Computed values

Crystal & System & Theory & Remark & Result \\
\hline
β-Si3N4(0001) with 6.0 NH2 and 6.0 NH per nm² & etch step (*N)2(*NH)Si(SH) + HF(g) → (*N)2SiF(SH) + *NH2 (HF breaking the Si-N back bond (to *NH)), 1.50 nm² cell & r2SCAN+rVV10 & this method missed its lab check on barriers & E$_a$ (from the adsorbed state) 2.10 eV; barrier height relative to the separated reactants 1.35 eV; E$_a$,rev (from an intermediate) 0.97 eV \\
H-capped silicon (100)-(2×1) surface, one H on each atom of the dimers & reaction Hacac → C5H8O2* (in which the surface's Si-Si bond parts; Hacac = acetylacetone (enol)), supercell area of 1.18 nm² & HSE06-D3(BJ)//r2SCAN+rVV10 & r2SCAN+rVV10 missed its lab check on barriers & activation barrier relative to the adsorbed state 1.47 eV; TS energy relative to separated reactants 1.04 eV \\
amorphous HfO2 with 6.7 OH per nm² & reaction iPrOH → OiPr* + H* (by O-H scission; iPrOH = isopropanol), 1.19 nm² cell & ωB97M-V//r2SCAN+rVV10 & r2SCAN+rVV10 missed its lab check on barriers; one patch of a glass that a learned potential made & activation barrier relative to the adsorbed state 0.72 eV; TS energy relative to separated reactants -0.60 eV \\
hydroxylated α-cristobalite SiO$_2$(101) (4.9 OH/nm², single silanols) & etch step (*O)3TiF + HCl(g) → (*O)2TiClF···*OH (HCl adding across the Ti-O back bond; Ti in place of the reacting Si atom), in-plane cell area of 1.63 nm² & rev-vdW-DF2//r2SCAN+rVV10 & r2SCAN+rVV10 missed its lab check on barriers & E$_a$ (from the adsorbed state) 0.60 eV; barrier height relative to the separated reactants 0.13 eV; backward barrier 0.41 eV \\
2×1-reconstructed clean Si(001) & reaction GeCl2(g) → GeCl2* (addition to dangling bonds; the Ge atom bridges the two sites) at neighbouring atoms of two dimers in one row (bare Ge and bare Ge), surface supercell of 2.36 nm² & r2SCAN+rVV10 & this method missed its lab check on barriers; a state with two lone dangling bonds may have a lower, spin-polarized form; no saddle was found & reaction barrier referenced to the starting point of the path 0.00 eV \\
otherwise clean Si(001)-2×1, with one As atom just under the site & reaction Cl* + H* → HCl(g) (recombinative desorption) at the two atoms of one dimer (Si-Cl and Si-H), 2.36 nm² cell & RPBE//r2SCAN+rVV10 & r2SCAN+rVV10 missed its lab check on barriers; a lower path may exist; no saddle was found & activation energy 2.32 eV \\
otherwise hydrogen-terminated Ge(001) 2x1 surface & reaction SiH2Cl2(g) → SiH2Cl* + Cl* (dissociative adsorption) at the two atoms of one dimer (bare Ge and bare Ge), surface supercell of 2.56 nm² & HSE06-D3(BJ)//r2SCAN+rVV10 & r2SCAN+rVV10 missed its lab check on barriers & E$_a$ from the adsorbed state 0.38 eV; transition state energy with respect to the isolated reactants -0.20 eV; reverse activation barrier E$_a$(rev) 1.57 eV; energetic span of the reaction path (largest rise from any state to a later one) 0.38 eV \\
clean (100) surface of TiN & reaction C5H4N* + H2 → pyridine + H* at a full inhibitor layer of pyridine (bound by pyridine → C5H4N* + ½ H2; 4.5 per nm²), supercell area of 1.78 nm² & RPBE//r2SCAN+rVV10 & r2SCAN+rVV10 missed its lab check on layers' densities and losses & activation barrier relative to the adsorbed state 0.62 eV; TS energy relative to separated reactants 0.88 eV; reaction energy to the adsorbed products, relative to the separated reactants -0.12 eV; energy of the separated products relative to the separated reactants -0.76 eV; gaseous product desorption energy -0.65 eV \\